We ran r2SCAN+rVV10 on the band of the bend of OH bonded to Si (the highest in wavenumber of 3 such; one mode per cell) at the reacting site before the step O-H* + SiMe3(NMe2) → O-SiMe2(NMe2)* + CH4 on OH-terminated amorphous SiO2 (4.1 OH nm⁻²) (simulation cell of 1.5 nm²) (remark: not checked against measurements; one small patch, and a learned potential made the glass) and found that its infrared intensity (per cell, field normal to the surface) is 29 km/mol.
We ran r2SCAN+rVV10 on the band of the Si-H stretch of SiH bonded to three Si (one mode per cell) at the reacting site before the step N-H* + Hf(NEtMe)4 → N-Hf(NEtMe)3* + HNEtMe on silicon (100)-(2×1) surface with one NH2 group and one hydrogen atom per dimer and the groups lined up on one side of the row (simulation cell of 1.2 nm²) (remark: not checked against measurements) and found that its infrared intensity (per cell, field normal to the surface) is 22 km/mol.
When the band of the antisymmetric N-H stretch of weakly hydrogen-bonded NH2 bonded to Si (4 modes per cell) at the reacting site before the step Ru(chd)(CO)3 → Ru(chd)(CO)2* + CO (chd = 1,3-cyclohexadiene) on β-Si3N4(0001) with 6.0 NH2 and 6.0 NH per nm² (1.5 nm² cell) is calculated with rev-vdW-DF2 (remark: not checked against measurements), the infrared intensity (per cell, field normal to the surface) is 15 km/mol.
When the band of the wag of SH2 bonded to Zn (the 3rd highest in wavenumber of 3 such; one mode per cell) at the reacting site after the step S-H* + MoO2Cl2 → S-MoO2Cl* + HCl on (110) face of zinc-blende ZnS covered with one H2S per outermost zinc atom, with one in three molecules dissociated into SH and H (simulation cell of 1.2 nm²) is calculated with rev-vdW-DF2 (remark: not checked against measurements; the product may have lower forms), the infrared intensity (per cell, field normal to the surface) is 1.7 km/mol.
When the band of the bend of OH bonded to Ga (the higher in wavenumber of 2 such; one mode per cell) at the reacting site before the step O-H* + O-AlCl2* → (O)2AlCl* + HCl (earlier: AlCl3 monomer binds at O-H and loses Cl as HCl) on OH-terminated amorphous InGaZnO4 (6.9 OH nm⁻²) (simulation cell of 1.2 nm²) is calculated with PBEsol (remark: not checked against measurements; one small patch, and a learned potential made the glass; other bonds also changed, which the equation doesn't show), the infrared intensity (per cell, field normal to the surface) is 14 km/mol.
When the band of the torsion of OH bonded to Hf (mixed with the Hf-O stretch of OH bonded to Hf; motion of the slab's own bonds; 3 modes per cell) at the reacting site before the step O-H* + HfI4 → O-HfI3* + HI on hydroxylated (-111) surface of monoclinic HfO2 with 2.3 terminal OH/nm² and 2.3 bridging OH/nm² (simulation cell of 1.3 nm²) is calculated with PBEsol (remark: not checked against measurements; less sure, as it couples to atoms that were held; rough, from few k-points), the infrared intensity (per cell, summed over both in-plane directions) is 240 km/mol.
When the band of the antisymmetric deformation of CH3 bonded to Ru and Si (the lower in wavenumber of 2 such; 2 modes per cell) at the reacting site after the step SiHMe3 → SiMe3* + H* on uncovered (0001) face of ruthenium (simulation cell of 1.0 nm²) is calculated with rev-vdW-DF2 (remark: not checked against measurements; the product may have lower forms), the infrared intensity (per cell, field normal to the surface) is 1.8 km/mol.
We ran PBEsol on the band of the Ga-O stretch of O bonded to Ga and Mo (mixed with the skeletal bend at Mo bonded to Cl and three O; one mode per cell) at the reacting site after the step O-H* + MoO2Cl2 → O-MoO2Cl* + HCl on GaAs(110) with OH and H coadsorbed one per site on all first-layer Ga and As atoms respectively (simulation cell of 1.4 nm²) (remark: not checked against measurements; the product may have lower forms) and found that its infrared intensity (per cell, field normal to the surface) is 2.1 km/mol.
We ran PBEsol on the band of the bend of SiH bonded to two Cl and Si (the higher in wavenumber of 2 such; one mode per cell) at the reacting site after the step SiH2Cl2(g) → SiHCl2* + H* (at the two atoms of one dimer (bare Si and bare Si)) on clean (001) surface of Si0.25Ge0.75, 2×1-reconstructed (simulation cell of 2.5 nm²) (remark: not checked against measurements; the product may have lower forms) and found that its infrared intensity (per cell, field normal to the surface) is 0.2 km/mol.
We ran rev-vdW-DF2 on the band of the C-H stretch of CH3 bonded to N (the higher in wavenumber of 2 such; one mode per cell) at the reacting site after the step Hf(NEtMe)4 → Hf(NEtMe)3* + NEtMe* on bare buckled-dimer Ge(100)-p(2×2) surface (simulation cell of 1.3 nm²) (remark: not checked against measurements; the product may have lower forms) and found that its infrared intensity (per cell, field normal to the surface) is 2.9 km/mol.
We ran r2SCAN+rVV10 on the band of the Ga-N stretch of N bonded to three Ga and Hf (mixed with the antisymmetric Hf-N stretch of N bonded to three Ga and Hf; symmetric Ga-N stretch of N bonded to three Ga and Hf; the lower in wavenumber of 2 such; one mode per cell) at the reacting site after the step HfCl4 → HfCl3* + Cl* on uncovered GaN(10-10) (simulation cell of 1.0 nm²) (remark: not checked against measurements; the product may have lower forms) and found that its infrared intensity (per cell, field normal to the surface) is 0.9 km/mol.
When the band of the symmetric Mo-C stretch of CH bonded to two C and three Mo (mixed with the Mo-C stretch of C bonded to three C and Mo; one mode per cell) at the reacting site after the step Pt(MeCp)Me3 → Pt(MeCp)Me2* + Me* on uncovered (110) face of molybdenum (simulation cell of 1.1 nm²) is calculated with PBEsol (remark: not checked against measurements; other bonds also changed, which the equation doesn't show; the product may have lower forms), the infrared intensity (per cell, field normal to the surface) is 0.1 km/mol.
When the band of the O-H stretch of hydrogen-bonded OH bonded to three Mg (the higher in wavenumber of 2 such; one mode per cell) at the reacting site after the step O-H* + Hf(NMe2)4 → O-Hf(NMe2)3* + HNMe2 on MgO(111) surface carrying 13.1 bridging OH groups per nm² (simulation cell of 0.9 nm²) is calculated with PBEsol (remark: not checked against measurements; the product may have lower forms; rough, from few k-points), the infrared intensity (per cell, summed over both in-plane directions) is 270 km/mol.
When the band of the O-H stretch of weakly hydrogen-bonded OH bonded to Al (one mode per cell) at the reacting site after the step O-H* + HfCl4 → O-HfCl3* + HCl on OH-terminated amorphous Al2O3 (7.2 OH nm⁻²) (simulation cell of 1.1 nm²) is calculated with rev-vdW-DF2 (remark: not checked against measurements; one small patch, and a learned potential made the glass; other bonds also changed, which the equation doesn't show; the product may have lower forms), the infrared intensity (per cell, field normal to the surface) is 0.6 km/mol.
When the band of the antisymmetric Si-C stretch of CH3 bonded to Si (mixed with the rock of CH3 bonded to Si; one mode per cell) at the reacting site after the step SiMe3(NMe2) → SiMe3* + NMe2* on bare Au(111) (1.2 nm² cell) is calculated with PBEsol (remark: not checked against measurements; the real surface's full reconstruction is left out; the product may have lower forms), the infrared intensity (per cell, field normal to the surface) is 0.0 km/mol.
We ran r2SCAN+rVV10 on the band of the O-H stretch of weakly hydrogen-bonded OH bonded to three La (the lower in wavenumber of 2 such; one mode per cell) at the reacting site before the step O-H* + MoO2Cl2 → O-MoO2Cl* + HCl on hydroxylated hexagonal La2O3(0001), with 10.0 OH per nm² (1.2 nm² cell) (remark: not checked against measurements; one of several forms of this termination) and found that its infrared intensity (per cell, field normal to the surface) is 6.2 km/mol.
We ran r2SCAN+rVV10 on the band of the C-H stretch of CH bonded to two C and Ru (the higher in wavenumber of 2 such; 8 modes per cell) at the reacting site after the step RuCp2 → C10H9Ru* + H* (RuCp2 dissociates at a C-H bond of a ring) on Ir(111), with a quarter layer of O in fcc hollows (2×2) (1.0 nm² cell) (remark: not checked against measurements; the product may have lower forms) and found that its infrared intensity (per cell, field normal to the surface) is 17 km/mol.
We ran rev-vdW-DF2 on the band of the O-H stretch of OH bonded to three Zn (3 modes per cell) at the reacting site before the step O-H* + HfCl4 → O-HfCl3* + HCl on hydroxylated (0001) surface of wurtzite ZnO with 5.6 bridging OH groups per nm² (simulation cell of 1.1 nm²) (remark: not checked against measurements; the slab has an unscreened polarization field) and found that its infrared intensity (per cell, field normal to the surface) is 2.5 km/mol.
We ran rev-vdW-DF2 on the band of the Ge-H stretch of GeH bonded to Ge and two Si (one mode per cell) at the reacting site before the step Si-H* + Hf(NEtMe)4 → Si-Hf(NEtMe)3* + HNEtMe on H-passivated Si0.5Ge0.5(100)-2×1 surface with one H atom per dimer atom (simulation cell of 1.2 nm²) (remark: not checked against measurements; one random arrangement of the alloy) and found that its infrared intensity (per cell, field normal to the surface) is 18 km/mol.